* SrZrO3 [Imma], +3.6% shear strain between [010] and [001]: HSE06@PBE calculated band gap 5.50 eV
* 1T-HfS2 [P-3m1, no. 164]: MS2 calculated band gap 1.04 eV; vs expt.: band gap = 1.96 eV (n-type)
* HgBiS2 [P3m1, no. 156]: r²SCAN calculated band gap 0.00 eV
* wurtzite BeTe, +1.5% uniaxial strain along [11-20], other dimensions held: SCAN calculated band gap 2.32 eV; vs expt.: unstrained BeTe (zinc blende, F-43m): band gap = 2.8 eV (300 K, indirect, optical reflection)